CH3NCH2* + O* → CH3NCH* + OH* step on the (0001) surface of Ru / r²SCAN+rVV10//rev-vdW-DF2 (remark: the same calculation in rev-vdW-DF2 missed its lab check) / activation barrier from the separately adsorbed reactants 1.32 eV
reaction MoCl5* + H* → MoCl4* + HCl* on Mo(110) precovered with 10.7 H per nm², periodic surface cell of 1.12 square nanometres / r²SCAN+rVV10//rev-vdW-DF2 (remark: the same calculation in rev-vdW-DF2 missed its lab check on clean surfaces' barriers; the layer rearranges into a higher form than its reference, and a lower one may exist; an adsorbed state may be short-lived; it may split as it lands; a ligand has nearly left the adsorbed molecule; only an estimate, as no saddle converged) / activation barrier from the separately adsorbed reactants 1.98 eV
the reaction Ir(cod)(Cp)* + O* → Ir(cyclo[CCHCHCHCH])(cod)* + OH* on Ir(211), cod: 1,5-cyclooctadiene / optB88-vdW//rev-vdW-DF2 (remark: the same calculation in rev-vdW-DF2 missed its lab check) / activation barrier from the separately adsorbed reactants 1.40 eV
CH2C(O)O* + O* → CHC(O)O* + OH* step on the (211) surface of Rh / r²SCAN+rVV10//rev-vdW-DF2 (remark: the same calculation in rev-vdW-DF2 missed its lab check; the slab's lower magnetic state isn't used) / activation barrier from the separately adsorbed reactants 1.41 eV